DFT results

Compound & Symmetry & System & Functional & Remark & Result \\
\hline
Au adatom on free-standing 1H-WSe$_2$ monolayer with a WSe_6 vacancy, one W removed with all six nearest Se & - & - & RPBE on r2SCAN+rVV10 geometries & the same calculation in r2SCAN+rVV10 missed its lab check; the empty opening is metastable & −ΔE$_{ads}$ at the most stable site, relative to the free atom 4.31 eV; energy of the lowest-energy site referenced to the adatom on the pristine sheet -4.05 eV \\
alpha-cristobalite SiO$_2$ (101) surface, single silanol coverage 4.9 /nm² & - & reaction O-AlMe2* + H → O-AlMe(CH2)* + H2 (hydrogen abstraction by a radical; following O-H* + AlMe3 → O-AlMe2* + CH4; the grafted Al is bonded to one O and one OH of the surface), 1.63 nm² surface cell & transition-state theory on RPBE//r2SCAN+rVV10 & not checked against measurements & lg(r/s⁻¹) per free surface site, gas → TS, 1 Torr, 100 °C 3.1; lg(r/s⁻¹) per free surface site, gas → TS, 1 Torr, 200 °C 3.6; lg(r/s⁻¹) per free surface site, gas → TS, 1 Torr, 300 °C 3.9; lg(r/s⁻¹) per free surface site, gas → TS, 1 Torr, 400 °C 4.1 \\
a 5-atom Ta cluster on bare α-Al2O3(0001) & - & lowest heaped or upright form & r2SCAN+rVV10 & - & smallest Ta-Ta separation within the cluster 2.43 angstrom; shortest bond length to surface O 2.12 angstrom; sum of the Bader charges of the cluster atoms 0.85 e; net Hirshfeld spin moment of the cluster 0.8 μ_B; adhesion energy of the cluster to the support, without cluster relaxation energy (positive = attractive) 7.60 eV \\
SiH$_2$I adsorbate on Ni-terminated δ-Ni$_2$Si(100) (lattice axes b < a < c) & - & - & rev-vdW-DF2 & this method missed its lab check; a pose with a barely broken bond is lower; some starts fell apart, so it may be short-lived & formation energy referenced to gas-phase SiH$_4$, HI and H$_2$ -2.98 eV \\
wurtzite Al$_{0.67}$Sc$_{0.33}$N doped with 8.33% La on the cation sites & - & Al$_{28}$Sc$_{16}$La$_4$N$_{48}$ SQS (one configuration), (0001) film strained biaxially by -1%, homogeneous +P to -P or reverse switching through the layered hexagonal structure & r²SCAN & the same calculation in r2SCAN+rVV10 missed its lab check; real films switch at far lower fields & homogeneous-switching coercive field from the path's steepest slope, forward 33.2 MV/cm; intrinsic coercive field from the maximum slope of the switching path, backward 32.0 MV/cm \\
non-crystalline In–Ga–Zn oxide with [In]:[Ga]:[Zn] = 4:2:3 & - & O atom (of a hydroxyl; neighbours In at 2.08 Å (which has 6 O), In at 2.18 Å (5 O), Zn at 2.27 Å (5 O); H at 1.010 Å; 1.01 Å from the defect) at interstitial H (charge +1; as a hydroxyl; nearest metals Zn at 2.5 Å, Zn at 2.5 Å, In at 2.5 Å, Ga at 2.8 Å and Ga at 2.8 Å), broadening width 1 eV, energies corrected to reproduce the experimental peak in ZnO & r2SCAN with half a core hole & such values missed their lab check; a learned potential made the glass & leading-edge position of the O K-edge XAS at σ$_{abs}$ = 0.25 Mb 532.40 eV; O K-edge XAS intensity-weighted average energy (IWAE, 528–548 eV) 540.18 eV; energy of the 1st of 4 peaks in the oxygen K-edge X-ray absorption spectrum 533.4 eV; O K-edge photoabsorption peak location (no. 2 of 4) 537.7 eV; O K-edge absorption peak energy (3rd of 4 peaks) 541.2 eV; oxygen K-edge absorption peak energy (4th of 4 peaks) 543.1 eV \\
non-crystalline In–Ga–Zn oxide with [In]:[Ga]:[Zn] = 2:1:3 & - & In atom (neighbours O at 2.04, 2.06, 2.07 and 2.08 Å; nearest metal In at 3.31 Å; 2.78 Å from the defect) at an O vacancy (charge +1; the missing O was bonded to 2 In, 1 Ga and 1 Zn; nearest metals In at 1.9 Å, Zn at 2.2 Å, Ga at 2.3 Å, In at 2.8 Å and Zn at 3.7 Å) & LAK on r2SCAN geometries & a learned potential made the glass; this form is never the stable one in HSE06 & s-channel spin population in the atom's projector augmented-wave sphere 0.001 electrons; p contribution to the atom's net spin in its projector augmented-wave (PAW) sphere -0.002 electrons; d spin density integrated over the atom's PAW sphere 0.002 electrons \\
a-InGaZnO$_4$ & - & O atom (bonded to 1 In and 2 Ga; 3.42 Å from the defect) at interstitial H (charge +1; as a hydroxyl; nearest metals Ga at 2.5 Å, In at 2.6 Å, In at 2.8 Å, Zn at 2.8 Å and Ga at 2.8 Å) & HSE06 on r2SCAN geometries & such values missed their lab check; a learned potential made the glass; the sign means little, as η is near 1 & oxygen-17 quadrupolar coupling C_Q 3.88 MHz \\
gas-phase reaction Zr(OMe)4 + H2O → Zr(OH)(OMe)3 + MeOH & - & - & transition-state theory on ωB97M(2)//PBE0-D3(BJ) & not checked against measurements; the saddle lies below the separated products; the reactants first form a complex; the barrier from the reactants' complex may be much higher & decadic logarithm of the rate per molecule (s⁻¹) at T = 200 °C with 100 Pa of the co-reactant 3.3; decadic logarithm of the rate per molecule (s⁻¹) at T = 300 °C with 100 Pa of the co-reactant 3.3; decadic logarithm of the rate per molecule (s⁻¹) at T = 400 °C with 100 Pa of the co-reactant 3.4 \\
Ta$_2$Si (ditantalum silicide) & No. 140 & off-center N on the Si site & LAK + defect scattering theory & not checked against measurements; spin-orbit coupling would change it & Tr(Δρ$_0$)/(3c) (c → 0) 34.5 μΩ cm per at.% \\
third intermediate in the aqueous cleavage of the Si-N bond of SiF3-N(SiH3)2 (a cluster model of silicon nitride) by water (helped by ethylenediamine) & - & 3 further explicit waters, etchant at 1 mol/L, associative path; at this point: adduct & ωB97M-V/SMD//B3LYP-D4 & - & Si–N(leaving group) Wiberg bond index 0.55; IAO partial charge of the central Si 1.88 e; net atomic charge of the leaving N from IAO population analysis -1.33 e \\
gaseous TaF2⁻ & - & triplet, anion of: tantalum difluoride & ωB97M-V//ωB97X-D3(BJ) & the singlet is spin-contaminated, so the true gap is probably about twice this; a ground state's spin is unsure & electronic energy difference (singlet minus triplet) 0.32 eV \\
amorphous ternary oxide containing indium and zinc in a mole ratio of 1 to 3 & - & Zn atom (bonded to 3 O and 1 H; to 4 O without the defect; 1.79 Å from the defect) at an O vacancy holding one H (charge +1; as H on metal; the missing O was bonded to 1 In and 3 Zn; nearest metals Zn at 1.9 Å, Zn at 2.0 Å, In at 2.3 Å, Zn at 2.4 Å and Zn at 3.1 Å) & LAK on r2SCAN geometries & such values missed their lab check; a learned potential made the glass & C_Q (e²qQ/h) of ⁶⁷Zn 23.0 MHz \\
reaction ScCpCl* → Sc(Cp)* + Cl* on Al/Sc-terminated Al3Sc(111) & - & - & optB88-vdW//rev-vdW-DF2 & the same calculation in rev-vdW-DF2 missed its lab check; the saddle has no imaginary mode on a rigid slab & activation energy from the adsorbed reactant 0.77 eV \\
Si–H bond-breaking reaction of Si(SiH$_3$)(SnH$_3$)(OH)–H, a cluster model for SiGeSn, with OH⁻(aq) & - & explicit solvation by 3 further H2O, 1 mol dm⁻³ etchant, by an associative mechanism & B3LYP-D4/C-PCM & this method missed its lab check & Gibbs free energy rise ΔG (25 °C, between the two barrier-defining points of ωB97M-V) 72.7 kJ mol⁻¹ \\
Ti on Se's site in free-standing monolayer 2H-MoSe2 & - & - & HSE & such values missed their lab check & (+1/0) CTL above the VBM 0.28 eV; (+1/0) CTL below the CBM 1.69 eV; Fermi-level position of the +1/0 charge-state transition, with the vacuum level as zero -5.44 eV \\
reaction between Si(CH$_3$)(NH$_2$)$_2$(NHSiH$_3$) and H$_3$PO$_4$ in aqueous solution giving Si(CH$_3$)(NH$_2$)$_2$(OP(O)(OH)$_2$) and SiH$_3$(NH$_2$) & - & in pure water, 1 M undissociated molecules, continuum solvation only & ωB97M-V/C-PCM//B3LYP-D4 & checked against only a few measurements & Gibbs free energy change for the reaction at 25 °C -67.0 kJ mol⁻¹ \\
Al2 Ca1 & No. 227 & migration of a lattice Ca atom into a neighboring V_Ca site, 3.46 Å hop along (0.25, 0.25, 0.25) in fractional coordinates & r2SCAN + a wind-force scattering model & this method missed its lab check & electron-wind coefficient K = Z*$_{wind}$ ρ for current along the jump (negative for a push along the electron flow) -40 micro-ohm cm \\
electron-impact ion-pair formation from gas-phase V(NH$_2$)$_4$ yielding V(NH$_2$)$_3$⁺ and NH$_2$⁻ & - & - & r2SCAN-D4//ωB97X-D3(BJ) & not checked against measurements & thermochemical threshold at 0 K 9.49 eV \\
amorphous SiC:H with a hydrogen content of 42 at.% (simulation cell Si$_{40}$C$_{44}$H$_{60}$) & - & reaction Si-H + NH3 → Si-NH2 + H2 of one molecule with one Si-H bond, search over bonds of this kind, lowest result & PBE0-D3(BJ) on r2SCAN+rVV10 geometries & barely checked against measurements; the glass is a bond-switching model; probably about 0.2 eV too low, to judge by coupled cluster on molecules & transition-state energy relative to the gas-phase molecule and pristine glass 1.03 eV \\
gas-phase reaction [InCl2(OAc)]2 → 2 InCl2(OAc) & - & - & a collision-limit estimate on PBE0-D3(BJ) & not checked against measurements & log10 of the upper limit to the high-pressure-limit rate constant (s⁻¹) at 200 °C 8.4; log10 of the upper limit to the high-pressure-limit rate constant (s⁻¹) at 300 °C 10.3; log10 of the upper limit to the high-pressure-limit rate constant (s⁻¹) at 400 °C 11.6 \\
antiferrodistortive STO & - & Ti-site Al, charge 0, spin 1/2, about C1 symmetry, nucleus: O with 1 Al at 1.92 Å, 1 Ti at 2.16 Å and 3 Sr at 2.75 to 2.81 Å, with the most spin & HSE & this charge is never the stable one; some of the distortion may be the host's own & ¹⁷O A$_{iso}$ -40.5 MHz; ¹⁷O anisotropic hfi parameter (A∥ − a)/2 -108 MHz; ¹⁷O NQCC -12.9 MHz; η$_{EFG}$ 0.29; Voronoi atomic spin population ρ 0.720 electrons; net s-electron spin within the atom's projector augmented-wave sphere 0.010 electrons \\
initially bare bixbyite In2O3(111), after replacing 3.4 O per nm² by S & - & 1.78 nm² surface cell & r2SCAN+rVV10 & - & E$_v$ of the slab's upper half relative to E$_{vac}$ -6.79 eV; conduction band edge of the slab's upper half on the absolute (vacuum) scale -5.52 eV \\
an isolated pair of neutral Tc and Cd atoms & - & lowest electronic state found, spin-unrestricted & scalar-relativistic r2SCAN & - & expectation value of the S² operator with the atoms 2.4 Å apart 8.82; expectation value of the S² operator with the atoms 2.6 Å apart 8.82 \\
H at the asymmetric 82° grain boundary (-1 3 -2)/(-1 0 1) in C54 TiSi2 & - & lowest arrangement found, 4.97 solute atoms per nm², with a the shortest axis and c the longest & r²SCAN & - & nearest-neighbor H-Si distance (shortest) 1.63 angstrom; ⟨q$_{Bader}$⟩ of solute H -0.59 e; average Voronoi volume of the H solute atoms 9.3 Å3 \\
gas-phase reaction Ru(C6H6) + Si(NH2)4 → RuH(NHSi(NH2)3)(C6H6) & - & second reactant: a molecular model of an amino group; surface modeled: silicon nitride & ωB97X-D3(BJ) & the new group bends back onto the metal, which a surface may not allow & H···N separation in the product after cleavage of this bond 2.54 angstrom; Mayer bond order (MBO) of the cleaved H–N bond in the product 0.00; r_Ru–H (new bond, product geometry) 1.60 angstrom; MBO(Ru–H) for the new bond in the product 0.88; r_Ru–N (new bond, product geometry) 2.10 angstrom; MBO(Ru–N) for the new bond in the product 0.66 \\
the gas-phase reaction ZrEtCl3 → ZrEtCl2 + Cl & - & - & ωB97M(2)//PBE0-D3(BJ) & not checked against measurements & BDE_298 493.0 kJ mol⁻¹ \\
(111)-oriented CoSi$_2$ with a bare surface ending in the atomic planes Si, Co, Si & - & S atom (in SH; bonded to H, and to Si and Co of the surface) of reacted H2S (split into SH (on Co and Si) and H (on Co)), coverage 0.91 × 10¹⁴ cm⁻² & PBEsol ΔSCF on r2SCAN+rVV10 geometries & its lab check passed, but had no case like this; other products may be lower & S 2p3/2 core-level binding energy (CLBE, Fermi-level reference, aligned to one measured peak) 162.63 eV \\
gaseous SiMe3(O2CH) & - & name: (formato)trimethylsilane & r2SCAN-D4//ωB97X-D3(BJ) & not checked against measurements & vertical ionization energy 9.80 eV; AIE 9.13 eV \\
amorphous HfO$_2$ with 6.7 OH/nm² & - & reaction O-H* + Hf(OtBu)4 → O-Hf(OtBu)3* + tBuOH (Hf(OtBu)4 = tetrakis(tert-butoxo)hafnium) at a full inhibitor layer of acetic acid (bound by AcOH + OH* → C2H3O2* + H2O; 6.7 per nm²), less one molecule per cell,, 1.19 nm² supercell & ωB97M-V//r2SCAN+rVV10 & not checked against measurements; a surface atom is drawn up, over an unknown barrier; one patch of a glass that a learned potential made & reaction energy with the products still adsorbed, referenced to the separated reactants -0.73 eV; net reaction energy with reactants and products at infinite separation -0.36 eV \\
free-standing (101)-oriented anatase TiO$_2$ film (I41/amd, 6 cation layers thick) & - & without adsorbed species & one-shot HSE06 on r2SCAN+rVV10 orbitals and geometries & not checked against measurements; one-shot gaps come out too wide in this compound; the k-mesh can miss a band edge & electron affinity (EA) based on the bulk conduction band edge, averaged over the top and bottom surfaces 4.38 eV \\
the reaction Ru(Me-amd)* → Ru(CH3NC(CH3)NCH2)* + H* on Ru/Si-terminated CsCl-type RuSi(110) & - & Me-amd: N,N'-dimethylacetamidinate & harmonic transition-state theory on RPBE//rev-vdW-DF2 & - & log10 of the forward rate constant in s⁻¹ at 200 °C 1.7; log10 of the forward rate constant in s⁻¹ at 300 °C 3.6; log10 of the forward rate constant in s⁻¹ at 400 °C 4.9; log10 of the reverse rate constant in s⁻¹ at 300 °C, per site at unit coverages 8.5 \\